First-principles data

clean monoclinic HfO$_{2}$(001), ordered monolayer of the sulfonic acid C18H38O3S (R-SO3H → RSO3* + H*, R = octadecyl, H* on a surface anion), 3.79 molecules per nm², 1 per cell by rev-vdW-DF2 -> number of gauche defects in the chains 0 per cell, mean count of surface attachment bonds 3 per molecule, average adsorbate–substrate bond length d(O–Hf) 2.36 Å
amorphous oxide of Ga and Zn in the atomic ratio 1:5, Zn atom (neighbours O at 1.92, 1.96, 1.97 and 2.06 Å; nearest metal Zn at 2.77 Å; 4.67 Å from the defect) at an O vacancy (charge +1; the missing O was bonded to 4 Zn; nearest metals Zn at 1.8 Å, Zn at 2.0 Å, Zn at 2.2 Å, Zn at 2.7 Å and Zn at 3.6 Å) by HSE06 on r2SCAN geometries (remark: not checked against measurements; a learned potential made the glass; the isotropic part lacks core polarization; this form is never the stable one in HSE06) -> contact hyperfine coupling to the Zn-67 nucleus 7.5 MHz, principal ⁶⁷Zn hyperfine coupling constant of smallest magnitude 7.1 MHz, ⁶⁷Zn HFC tensor principal value of intermediate magnitude 7.2 MHz, largest-magnitude ⁶⁷Zn A-tensor principal component 8.3 MHz
gas-phase reaction TaCl5 + H2O → TaCl4(OH) + HCl by transition-state theory on PBE0-D3(BJ) (remark: not checked against measurements; the barrier from the reactants' complex may be much higher) -> decadic logarithm of the rate per molecule (s⁻¹) at T = 200 °C with 100 Pa of the co-reactant 2.1, decadic logarithm of the rate per molecule (s⁻¹) at T = 300 °C with 100 Pa of the co-reactant 2.3, decadic logarithm of the rate per molecule (s⁻¹) at T = 400 °C with 100 Pa of the co-reactant 2.4
self-trapped holes (a peroxide at charge +2) in amorphous In-Zn oxide (In:Zn = 5:1), on atoms within a few Å of an O site at the top of the valence band, originally bonded to Zn at 1.97 Å, Zn at 1.98 Å, In at 2.18 Å, Zn at 2.19 Å, In at 2.61 Å by DD-PBE0 (remark: a learned potential made the glass; not checked against measurements, and a related check on crystals missed; one site in one model) -> charge-state transition level (0/+2) under the CBM 1.20 eV, charge-state transition level (0/+2) referenced to the VBM 1.21 eV
GaAs, Cu substituting for Ga (Cu$_\text{Ga}$) by r2SCAN with HSE06 band edges (remark: spin-orbit coupling matters here, and is left out; less sure for a partly filled d or f shell; this method missed its lab check) -> charge-state transition level (−1/0) referenced to the VBM 0.20 eV, charge-state transition level (−1/0) under the CBM 1.15 eV, charge-state transition level (−2/−1) referenced to the VBM 0.56 eV, charge-state transition level (−2/−1) under the CBM 0.80 eV; vs observed: GaAs (F-43m): defect level above the valence band = 0.15 eV (for Cu, acceptor, Cu_A level), defect level above the valence band = 0.14 eV (for Cu, acceptor, second of five levels), defect level above the valence band = 0.15 eV (for Cu, double acceptor, first ionization level); GaAs (zincblende, F-43m): defect level above the valence band = 0.14 eV (for Cu, acceptor)
fragmentation of adsorbed CH$_{2}$C(CH)N into CH$_{2}$CN and CH adspecies on Si-terminated TaSi$_{2}$(10-12) by rev-vdW-DF2 (remark: not checked against measurements) -> reaction energy at infinite separation of the adsorbed species 0.25 eV
In + Sn system (two neutral atoms in free space), lowest electronic state found, relative to the separate atoms by scalar-relativistic Hartree-Fock (remark: not checked against measurements) -> interaction energy at a separation of 0.8 Å 700.2 eV, interaction energy at a separation of 0.9 Å 446.9 eV, interaction energy at a separation of 1 Å 290.7 eV, interaction energy at a separation of 1.1 Å 187.7 eV, interaction energy at a separation of 1.2 Å 120.9 eV, interaction energy at a separation of 1.3 Å 78.44 eV
reduced-density amorphous InGaZnO$_{4}$ (ρ = 4.75 g cm⁻³), O atom (bonded to 2 Ga; to 3 Ga without the defect; 2.38 Å from the defect) at an O vacancy (charge 0; the missing O was bonded to 1 In and 2 Ga; nearest metals In at 1.6 Å, Ga at 1.6 Å, Ga at 2.5 Å, Ga at 3.3 Å and Ga at 3.6 Å) by LAK on r2SCAN geometries (remark: such values missed their lab check; a learned potential made the glass; includes a lasting rearrangement of the glass) -> ¹⁷O quadrupole coupling C_Q (eQV_zz/h) 4.56 MHz
clean (0001) facet of Ru, reaction Ru(tmm)(CO)3 → C7H5O3Ru* + H* (by C-H scission; Ru(tmm)(CO)3 = tricarbonyl(trimethylenemethane)ruthenium) at a full inhibitor layer of trimethoxy(propyl)silane (bound by Si(nPr)(OMe)3 → SiC6H15O3* + ½ H2; 1.9 per nm²), 1.57 nm² cell by r2SCAN+rVV10 (remark: an unconfirmed saddle; the inhibitors move aside, over an unknown barrier) -> d$_{TS}$(C–H), reacting atoms 1.68 Å, d$_{TS}$(H–Ru), reacting atoms 1.63 Å, d$_{TS}$(C–Ru), reacting atoms 2.10 Å
AlCl3F* → AlCl3* + F* on Al/Rh-terminated RhAl(110) by harmonic transition-state theory on rev-vdW-DF2 (remark: this method missed its lab check on barriers; only an estimate, as no saddle converged) -> log10 of the forward rate constant in s⁻¹ at 200 °C -0.4, log10 of the forward rate constant in s⁻¹ at 300 °C 1.9, log10 of the forward rate constant in s⁻¹ at 400 °C 3.5, log₁₀(k_−1/s⁻¹), reverse step, per site with θ = 1 for each reacting adsorbate, T = 300 °C 5.0
Sn-on-Nb substitutional defect at the 180° ferroelectric domain wall parallel to (11-20) in R3c LiNbO$_{3}$, the Y wall, charge -1, defect at (0, 0, 0) of the non-polar parent's rhombohedral cell, one defect per 82 Å² of wall by LDA on r2SCAN+rVV10 geometries (remark: not checked against measurements; uncorrected for its images' field, which can attract the wall) -> energy barrier for the domain wall to step through the defect in the easier direction 0.117 eV, activation energy of the single wall step that crosses the defect, taken in the harder direction 0.117 eV, overall migration barrier of the domain wall past the defect in the easier direction 0.239 eV, overall migration barrier of the domain wall past the defect in the harder direction 0.242 eV
H/Ge(110) (H-capped everywhere but the reacting site), band of the bend of GeH bonded to three Ge (mixed with the wag of AsH2 bonded to Ge; 5 modes per cell) at the reacting site after the step AsH3(g) → AsH2* + H* (at two bonded surface atoms (bare Ge and bare Ge)), 1.4 nm² cell by r2SCAN+rVV10 (remark: the product may have lower forms) -> lowest harmonic normal-mode frequency within the band 562 cm^-1, harmonic vibrational frequency of the band's highest mode 576 cm^-1
amorphous indium gallium zinc oxide with an atomic ratio of In:Ga:Zn = 2:3:1, O atom (bonded to 3 In and 1 Zn; 3.89 Å from the defect) at interstitial H (charge +1; as a hydroxyl; nearest metals Ga at 2.6 Å, In at 2.6 Å, Ga at 2.7 Å, In at 2.8 Å and In at 3.0 Å) by LAK on r2SCAN geometries (remark: such values missed their lab check; a learned potential made the glass) -> ¹⁷O quadrupole coupling C_Q (eQV_zz/h) 1.84 MHz
cubic C (#227), recoiling C atom, bonded to 4 C, 184-atom cell at 0 K, kicked about 3° off [100], 52° from pointing at a bonded neighbour, on a line that passes 0.2 Å from the C atom 3.5 Å ahead, one trajectory after a recoil of 32.6 eV by PBEsol on r2SCAN geometries (remark: not checked against measurements; run without spin, though a magnetic state lies lower) -> stored energy of the relaxed damage 17.92 eV
4H-SiC (#186), interstitial Ni atom (Ni$_\text{i}$) by r2SCAN with HSE06 band edges (remark: a lower state may be missing; less sure for a partly filled d or f shell; the host's gap may be too narrow) -> charge-state transition level (0/+1) referenced to the VBM 0.69 eV, charge-state transition level (0/+1) under the CBM 2.44 eV
gaseous WHF, name: fluorohydridotungsten by ωB97M-V//ωB97X-D3(BJ) -> E(cation, optimized) − E(cation, neutral geometry) -0.23 eV
SiO$_{2}$ (amorphous, Si-CH$_{3}$ coverage 4.1 nm⁻²), C atom (in C5H8O2; bonded to 3 H and C; one of 2 alike) of reacted acetylacetone (enol) (turned into C6H11O2 (with CH3 from the slab, on Si)), coverage 0.69 per nm² by PBEsol ΔSCF on r2SCAN+rVV10 geometries (remark: its lab check passed, but had no case like this; one small patch, and a learned potential made the glass; other products may be lower) -> C 1s binding energy (referenced to the vacuum level of the adsorbate-free surface, calibrated to one measured line) 289.81 eV
Si2N2O (Cmc21), O on N's site next to a vacancy of Si, charge +1 by DFT (r2SCAN) (remark: such values missed their lab check) -> initial-state N 1s core-level binding energy shift relative to the pristine crystal for an atom 3.3 Å from the defect center 0.97 eV, initial-state O 1s core-level binding energy shift relative to the pristine crystal for an atom 3.3 Å from the defect center 0.55 eV, initial-state O 1s core-level binding energy shift relative to the pristine crystal for an atom 3.6 Å from the defect center 1.04 eV, initial-state O 1s ΔBE referenced to the defect-free host (1 atom, distance to defect center 4.0 Å, algebraic minimum over 2 nonequivalent sites at that distance) 0.40 eV, initial-state O 1s core-level shift (CLS, binding-energy scale) from pristine bulk for one atom in the shell 4.0 Å from the defect center, higher in value of the shell's 2 site classes 0.56 eV, initial-state N 1s core-level binding energy shift relative to the pristine crystal for an atom 4.3 Å from the defect center 0.43 eV
dissociation of adsorbed SiHCl into SiH* and Cl* on Si-terminated NbSi$_{2}$(10-12) by harmonic transition-state theory on optB88-vdW//rev-vdW-DF2 (remark: the same calculation in rev-vdW-DF2 missed its lab check on barriers; the saddle is mainly another motion than the bond's breaking) -> log10 of the forward rate constant in s⁻¹ at 200 °C 9.1, log10 of the forward rate constant in s⁻¹ at 300 °C 9.7, log10 of the forward rate constant in s⁻¹ at 400 °C 10.2, log₁₀(k_−1/s⁻¹), reverse step, per site with θ = 1 for each reacting adsorbate, T = 300 °C 5.5
uncovered (110) face of tungsten, C atom (in C6H5S; bonded to 2 C and S, and to W of the surface) of reacted PhSH (split into C6H5S (on W) and H (on W)), coverage 0.88 per nm² by r2SCAN+rVV10 (remark: other products may be lower) -> minimum C–C bond length 1.44 Å, max. C-C bond distance 1.45 Å, r(C-S) 1.83 Å, C–W bond length to the surface 2.16 Å, vertical distance above the highest heavy atom of the adsorbate-free surface 2.2 Å
clean molybdenum (110) versus OH-terminated amorphous SiO$_{2}$ (4.1 OH/nm²), initial uptake of bis(cyclopentadienyl)dihydridomolybdenum after the inhibitor aniline (100 Pa; a full layer wherever it stays), precursor at 10 Pa by transition-state theory on optB88-vdW//r2SCAN+rVV10 (no better than guessing on published processes) (remark: r2SCAN+rVV10 missed its lab check on sticking probabilities; first steps on ideal surfaces, not a film's selectivity; one patch of a glass that a learned potential made; the limits are for a further step that takes 1 s or no time; the slab has a lower form; this approach missed its lab check on selectivity; uptake on Mo(110) is rough; uptake on SiO2 may be too high) -> lower estimate of log10 of the relative uptake rate, Mo(110) vs. SiO$_{2}$, at T = 150 °C -21.1, lower estimate of log10 of the relative uptake rate, Mo(110) vs. SiO$_{2}$, at T = 250 °C -16.9, upper bound of log_10(r_Mo(110)/r_SiO$_{2}$), r = uptake rate, at 150 °C -18.2, upper bound of log_10(r_Mo(110)/r_SiO$_{2}$), r = uptake rate, at 250 °C -14.9
Si(OH)$_{3}$-NH$_{2}$ + HF reaction in water (Si–N bond breaking, silicon nitride cluster model), 3 further explicit waters, etchant at 1 mol/L, associative path by ωB97M-V/SMD//B3LYP-D4 (remark: this method missed its lab check) -> relative electronic energy of the pre-reactive complex (separated reactants set to zero) -64.5 kJ mol⁻¹, ΔE$_{elec}$ of TS1 (Si-F formation) vs. separated reactants -60.4 kJ mol⁻¹, adduct-intermediate electronic energy measured from the reactants at infinite separation -118.4 kJ mol⁻¹, electronic energy ΔE of the second TS (rupture of the Si–N bond) measured from the separated reactants -89.1 kJ mol⁻¹, ΔE$_{el}$(separated reactants → product complex) -111.9 kJ mol⁻¹
gaseous Sc(SiH3)Cl2, name: dichloro(silyl)scandium by ωB97M-V without VV10//ωB97X-D3(BJ) -> molecular dipole moment 0.65 D
gas-phase reaction HfI4 + Si(OCH3)(OSiH3)3 → Hf(CH3O)I3 + SiI(OSiH3)3, second reactant: a molecular model of a methoxy group; surface modeled: silica by ωB97M-V//ωB97X-D3(BJ) (remark: another of the model's groups binds in the highest saddle, which may lie too low) -> Eckart transmission coefficient for the highest-energy transition state at 100 °C 1, Eckart transmission coefficient for the highest-energy transition state at 200 °C 1, Eckart transmission coefficient for the highest-energy transition state at 300 °C 1, Eckart transmission coefficient for the highest-energy transition state at 400 °C 1
amorphous oxide of In and Ga in the atomic ratio 3:1, In atom (bonded to 5 O; 3.69 Å from the defect) at an O vacancy (charge 0; the missing O was bonded to 3 In; nearest metals In at 1.7 Å, In at 2.0 Å, In at 2.1 Å, In at 3.7 Å and In at 3.7 Å) by LAK on r2SCAN geometries (remark: such values missed their lab check, which had only other elements; a learned potential made the glass; the structure isn't a minimum in HSE06; it may ionize in a larger cell) -> quadrupole coupling constant C_Q of ¹¹⁵In -254 MHz
bare Ru(0001) vs. methylated amorphous SiO$_{2}$ standing in for SiOCH, σ(Si-CH$_{3}$) = 2.8 nm⁻², σ(OH) = 1.4 nm⁻², initial uptake of bis(ethylcyclopentadienyl)ruthenium after the inhibitor aniline (100 Pa; a layer with a one-molecule gap in each cell wherever it stays), precursor at 10 Pa by transition-state theory on rev-vdW-DF2//r2SCAN+rVV10 (no better than guessing on published processes) (remark: this method missed its lab check on sticking probabilities; first steps on ideal surfaces, not a film's selectivity; one patch of a glass that a learned potential made; the slab may have a lower form; this approach missed its lab check on selectivity; uptake on Ru(0001) may be too high; uptake on SiOCH is rough) -> base-10 logarithm of the uptake rate on Ru(0001) relative to SiOCH at 250 °C 17.8, base-10 logarithm of the uptake rate on Ru(0001) relative to SiOCH at 350 °C 15.0
gas-phase reaction cyclo[C(CH3)CH2CH2CHCHCH] → cyclo[C(CH3)CHCH2CHCHCH] + H by a collision-limit estimate on PBE0-D3(BJ) with Lindemann falloff (remark: not checked against measurements) -> log10 of the upper limit to the rate constant in s⁻¹ at 300 °C in 100 Pa of N$_{2}$ -10.6
interstitial O$_{2}$ in amorphous InGaZnO_x (In:Ga:Zn = 1:1:2), at a site beside a void where it rests at charge 0 as a triplet O2 molecule, with O bonded to no metal, and O bonded to no metal by hybrid DFT (HSE06) (remark: a learned potential made the glass; not checked against measurements, and a related check on crystals missed; one site in one model) -> charge-state transition level (−2/0) under the CBM 0.35 eV, charge-state transition level (−1/0) under the CBM 0.36 eV, charge-state transition level (−2/−1) under the CBM 0.34 eV
N dangling bond bonded to two Si, close to the interface of Si$_{3}$N$_{4}$ on polar GaN faces, 1.8 Å into the amorphous Si3N4 from interface 2, the N face, (000-1), of GaN against Si3N4, total charge +1, reaction: among the atoms of N-H + H on an anion, a step that breaks N-H, N-Si and N-H and forms N-H, N-Si and N-H by hybrid DFT (HSE06) (remark: one path at one site in one model; a more direct path may be much lower; more than one step, with one saddle converged; not checked against measurements) -> forward reaction barrier 1.75 eV, activation energy of the reverse reaction 2.68 eV
the reaction H2O* + I* → HI* + OH* on Ni(111) by harmonic transition-state theory on RPBE//rev-vdW-DF2 -> lg(k$_{f}$/s⁻¹) at 200 °C, site-normalised, unit coverages -7.4, lg(k$_{f}$/s⁻¹) at 300 °C, site-normalised, unit coverages -4.1, lg(k$_{f}$/s⁻¹) at 400 °C, site-normalised, unit coverages -1.7, log₁₀(k_−1/s⁻¹), reverse step, per site with θ = 1 for each reacting adsorbate, T = 300 °C 10.8
the aqueous cleavage of the W-O bond of WO2(OH)-OWO2OH (a cluster model of WO3) by HF2⁻, 3 further explicit waters, etchant at 1 mol/L, a path on which the metal first binds the new group by r2SCAN-D4/SMD//B3LYP-D4 (remark: this method missed its lab check; rough, as its top isn't a saddle; the metal has fewer neighbors than in many solids, so may react far more easily than its film; the metal may hold too few waters; ωB97M-V's barriers on metals are below measured ones; forms with a further bridge, which can be much lower, were left out) -> free energy of activation ΔG$_{act}$ (25 °C, max. rise from reactants or any prior minimum) 35.0 kJ mol⁻¹, log10 of the reaction rate per bond in 1/s from the Eyring equation at 25 °C with 1 M etchant 6.7
gaseous tetraethoxygermane (Ge(OEt)4), O atom (bonded to C and Ge; one of 4 alike), isolated molecule by r2SCAN on r2SCAN+rVV10 geometries -> Bader effective charge of oxygen in the ground state -1.20 e, O Bader charge (core-hole state, incl. hole charge) -0.69 e